DFT results

Experimentally, CeO2 (Fm-3m) has a band gap of 3.2 eV (approximate value). We ran PBE on fluorite ceria and found that its calculated widest gap in the density of states around E_F is 1.862 eV and its calculated occupied-unoccupied gap is 1.862 eV.